Computed values

According to r2SCAN+rVV10 with HSE06 band edges, P63/mmc Ti2AlN(0001) on I41/amd BaCu2O2(100) (remark: this method failed a lab check: a barrier's change between two metals on one substrate) has an n-type Schottky barrier height of 0.37 eV and a p-type Schottky barrier height of 2.21 eV.
At the r2SCAN with HSE06 band edges level, a largely disordered BeZr gate on ZrO$_2$, interfacial oxygen 4.5 nm⁻² (remark: a learned potential made the glass; doubtful) shows a p-type Schottky barrier height of 4.265 eV.
At the r2SCAN+rVV10 with HSE06 band edges level, the phosphorene/WS$_2$ vdW heterojunction shows a ΔE$_c$ (top layer relative to the bottom layer) of -0.017 eV.
At the dielectric-dependent PBE0 level, the interface between Ti$_{0.7}$Y$_{0.3}$O$_{1.85}$ and AlGaAs$_2$ (remark: a learned potential made the glass; this method failed its lab check) shows a calculated insulator band gap of 4.907 eV.
According to r2SCAN+rVV10, FeSi(100) covered by BaBr$_2$(100) has an ideal work of separation of 0.71 J m-2, a closest atomic contact across the interface of 2.44 Å and an interface dipole potential of 0.17 eV.
According to r2SCAN meta-GGA, a crystalline W$_3$HfC$_4$ gate on HfO$_2$ (remark: a learned potential made the glass) has a work function of the separated electrode of 3.685 eV and an unrelaxed work of separation of 1.964 J m-2.
At the r2SCAN+rVV10 level, Sb(0001) on Li2CO3(001) (zabuyelite structure) (remark: this method failed a lab check: a work of adhesion's change between two substrates) shows an ideal work of separation of 0.21 J m-2, a min(W$_{sep}$, 2γ_metal) of 0.21 J m-2 and a wetting angle θ of 107 deg.
According to HSE06 + spin-orbit coupling, the interface of MgS with Ge, pseudomorphic on Ge(110) has a ΔE$_v$ (first layer relative to the second layer) of -3.315 eV, a calculated band gap E$_g$ of the first layer of 4.534 eV and a calculated band gap E$_g$ of the second layer of 0.716 eV.